Crystal & Functional & Remark & Result \\
\hline
P21/c LaVO4(010) on Pnma Sr2Sn(001) & r2SCAN+rVV10 & - & work of interfacial separation 0.837 J m⁻²; closest atomic contact across the interface 2.28 Å; interface dipole 0.865 eV \\
trigonal CaI₂(0001) covered by hexagonal Ti(0001) & r2SCAN+rVV10 with HSE06 band edges & this method failed a lab check: a barrier's change between two metals on one substrate & electron Schottky barrier 0.741 eV; hole Schottky barrier 3.54 eV \\
AgNbO₃/NaSbO₃ heterostructure, (001) orientation, at the in-plane lattice constant of Ba₀.₅Sr₀.₅TiO₃ & a dielectric-dependent hybrid + spin-orbit coupling & this method failed a lab check: barrier for electrons & conduction-band edge of the second layer above that of the first layer -0.716 eV \\
PtTeS on MoSSe & r2SCAN+rVV10 with HSE06 band edges & this method failed a lab check: barrier for holes & valence-band edge of the bottom layer above that of the top layer 0.734 eV \\
cubic Al(110)/cubic SiGe(110) & r2SCAN+rVV10 & - & closest atomic contact across the interface 2.50 Å; interface dipole -0.957 eV \\
cubic SrCl₂(110)/cubic Mg₂Sn(110) heterojunction, fit 2 & r2SCAN+rVV10 with HSE06 band edges & - & valence-band edge of the film above that of the substrate -5.96 eV; conduction-band edge of the film above that of the substrate 0.650 eV \\
hexagonal BN(0001)/orthorhombic LaAsTe(101) heterojunction & r2SCAN+rVV10 with HSE06 band edges & - & valence-band edge of the film above that of the substrate -3.13 eV; conduction-band edge of the film above that of the substrate 1.93 eV \\
La5Si3 on Ge(001) & r2SCAN with HSE06 band edges & - & electron Schottky barrier 0.417 eV; hole Schottky barrier 0.235 eV \\